formula & symmetry & case & theory & remark & result \\
\hline
Ru$_{3}$Rh & Imm2, no. 44 & (100) face, thickness t = 4.0 Å & HSE06 & - & calculated electronic band gap 0.00 eV \\
Cd$_{4}$SSe$_{3}$ & Pmm2, no. 25 & V$_\text{Cd}^{0}$ defect (next to 2 S and 2 Se), calculated in a cell of 32 atoms & r²SCAN & - & calculated maximum gap around the Fermi energy 1.306 eV; calculated energy gap between occupied and unoccupied states 0.000 eV \\
BaGeAs & - & (11-20) film, about 9 Å thick & HSE06 & - & density of states within about 0.2 eV of the Fermi energy 0.315 states/eV per atom \\
Mg$_{2}$Cd$_{2}$SeTe$_{3}$ & Amm2, no. 38 & - & r²SCAN0 & - & volume 32.1 Å³/atom \\
Cd$_{4}$Hg$_{2}$S$_{3}$Se$_{3}$ & Pmm2, no. 25 & Hg$_\text{i}^{0}$ defect, calculated in a cell of 24 atoms & r²SCAN & - & max. displacement of host atoms 2.099 Å \\
CaYPt$_{2}$ & P4/mmm, no. 123 & (110) face, thickness t = 7.3 Å & HSE06 & doubtful: it includes the strain energy of another functional's geometry & surface energy σ 0.99 J m⁻² \\
Cd8O2Se5S & P1 & - & SevenNet-l3i5+D3(BJ) (machine-learned potential) & - & ΔH$_{f}$ -0.67 eV per atom \\
In$_{3}$NP$_{2}$ & Imm2, no. 44 & (100) face, thickness t = 7.9 Å & HSE06 & - & calculated electronic band gap 1.70 eV \\